First-principles data

With r²SCAN+rVV10, we obtain for tetragonal P42/nmc Hf<sub>0.5</sub>Zr<sub>0.5</sub>O<sub>2</sub> with Ce substituting 3.12% of the cations (cell and ions relaxed to zero stress, single Zr<sub>16</sub>Hf<sub>15</sub>CeO<sub>64</sub> SQS cell) a mean Born effective charge of Ce of 5.35 e, a mean Born effective charge of Hf of 5.34 e, a mean Born effective charge of Zr of 5.42 e and a mean Born effective charge of O of -2.69 e.
With r²SCAN+rVV10, we obtain for Ce-substituted Pca2₁ Hf<sub>0.5</sub>Zr<sub>0.5</sub>O<sub>2</sub>, 12.5% of cation sites ((111) thin film under -2% biaxial strain, one quasirandom Hf<sub>14</sub>Zr<sub>14</sub>Ce<sub>4</sub>O<sub>64</sub> supercell) a mean Born effective charge of Ce of 5.56 e, a mean Born effective charge of Hf of 5.31 e, a mean Born effective charge of Zr of 5.40 e and a mean Born effective charge of O of -2.69 e.
Calculations on tetragonal P42/nmc Hf<sub>0.5</sub>Zr<sub>0.5</sub>O<sub>2</sub> with Ce substituting 6.25% of the cations (epitaxial constraint: polar phase (111), biaxial strain -1%, orientation of lowest energy for this phase, 1 SQS, Hf<sub>15</sub>Zr<sub>15</sub>Ce<sub>2</sub>O<sub>64</sub>) with r²SCAN+rVV10 yield a mean Born effective charge of Ce of 5.38 e, a mean Born effective charge of Hf of 5.35 e, a mean Born effective charge of Zr of 5.44 e and a mean Born effective charge of O of -2.70 e.
Calculations on tetragonal (P42/nmc) ZrO2 with Ce on 25% of the cation sites (stress-free, one quasi-random Zr24Ce8O64 cell) with r²SCAN+rVV10 yield a mean Born effective charge of Ce of 5.48 e, a mean Born effective charge of Zr of 5.57 e and a mean Born effective charge of O of -2.77 e.
With r²SCAN+rVV10, we obtain for Ce-substituted Pca2₁ HfO<sub>2</sub>, 37.5% of cation sites (cell and ions relaxed to zero stress, single Hf<sub>20</sub>Ce<sub>12</sub>O<sub>64</sub> SQS cell) (remark: the polar phase is strongly distorted) a mean Born effective charge of Ce of 5.54 e, a mean Born effective charge of Hf of 5.40 e and a mean Born effective charge of O of -2.72 e.
With r²SCAN+rVV10, we obtain for tetragonal P42/nmc HfO<sub>2</sub> with Ce substituting 18.8% of the cations (cell and ions relaxed to zero stress, single Hf<sub>26</sub>Ce<sub>6</sub>O<sub>64</sub> SQS cell) (remark: the tetragonal cell is distorted, and is tetragonal only on average) a mean Born effective charge of Ce of 5.38 e, a mean Born effective charge of Hf of 5.33 e and a mean Born effective charge of O of -2.67 e.